DFT results

WMoSe2Te2 (space group P3m1), Te-site S (S_Te) (next to 3 W), sublattice concentration 1/8 / PBE+D3(BJ) / unit-cell parameter a: 3.363 Å / c: 13.24 Å / mean dopant–neighbour distance over the 3 closest atoms: 2.413 Å / ΔV/V (per-atom volumes): -1.514 %
HfZrSi2Se2 (space group Imma) / PET-OMAD-S+D3(BJ) (machine-learned potential) / formation energy: -1.22 eV atom⁻¹